First-principles data

1. V2SSe3 (No. 31), ε_biax = +3% in the (001) plane: TASK spin polarization P close to the Fermi level 65.96 %, maximum local spin moment 1.628 μ_B